First-principles data

1. SnTi3B (310) surface (Pm-3m, #221): r2SCAN+rVV10 surface energy 2.4 J/m2
2. Cs3CaSnCl7 (I4mm), (001) surface, another cut: r2SCAN+rVV10 surface energy 0.2 J/m2
3. LuNi4Sn (F-43m), (100) surface, no spin: DFT (PBE) surface energy 1.5 J/m2
4. PbAuCa (331) surface (F-43m, #216): r2SCAN meta-GGA surface energy 0.8 J/m2
5. half-Heusler SnRhNb (111) surface: r2SCAN+rVV10 (remark: may be polar) surface energy 2.2 J/m2
6. L12 Ir3Pa (111) surface: DFT (PBE) surface energy 2.1 J/m2
7. Sc2CO (100) surface (I41/amd, #141): r2SCAN meta-GGA surface energy 1.3 J/m2
8. KPtGe2As (I4mm), (001) surface: r2SCAN+rVV10 surface energy 0.7 J/m2